First-principles data

tetragonal Pt₄FeY₂Si₃ (P4̄m2, #115)
functional: DFT-r2SCAN
largest magnetic moment from the spin density integrated over an atomic sphere: 3.04 μB

Cs2Pu2ZrS6 (C2/m)
functional: r²SCAN+rVV10
largest magnetic moment from the spin density integrated over an atomic sphere: 4.69 μB

tetragonal V₅Ba₂O₉ (P4/mmm, #123)
functional: r²SCAN+U
largest magnetic moment from the spin density integrated over an atomic sphere: 1.40 μB

orthorhombic CoCaTe₂O₈ (Cmmm, #65)
functional: r²SCAN+U
largest magnetic moment from the spin density integrated over an atomic sphere: 2.63 μB

orthorhombic CuKRbF₄ (Cmcm, #63)
functional: r²SCAN+U
largest magnetic moment from the spin density integrated over an atomic sphere: 0.80 μB

orthorhombic AuPdMn₂ (Pmmm, #47)
functional: DFT-r2SCAN
largest magnetic moment from the spin density integrated over an atomic sphere: 4.14 μB

tetragonal PtFeLa₂N (P4/mmm, #123)
functional: DFT-r2SCAN
largest magnetic moment from the spin density integrated over an atomic sphere: 2.22 μB

Ba2InCrTe5 (Cmc21)
functional: r²SCAN+rVV10
largest magnetic moment from the spin density integrated over an atomic sphere: 3.32 μB
altermagnetic stabilisation energy, min E_other − min EAM: -1.8 meV per magnetic atom

tetragonal NbRb₂Cl₆ (I4/mmm, #139)
functional: r²SCAN+rVV10
largest magnetic moment from the spin density integrated over an atomic sphere: 0.61 μB

monoclinic Nb₂CoCa₃O₉ (P2₁/c, #14)
functional: r²SCAN+U
largest magnetic moment from the spin density integrated over an atomic sphere: 2.62 μB
average spin splitting within 1 eV below the valence band maximum: 0.009 eV
avg. spin splitting (CBM to CBM + 1 eV): 0.016 eV

monoclinic TaMnMg₂O₆ (P2₁/m, #11)
functional: r²SCAN+U
largest magnetic moment from the spin density integrated over an atomic sphere: 3.36 μB
altermagnetic stabilisation energy, min E_other − min EAM: -21 meV per magnetic atom

MnGa2I4Br4 (C2/m)
functional: r²SCAN+U+rVV10
largest magnetic moment from the spin density integrated over an atomic sphere: 4.55 μB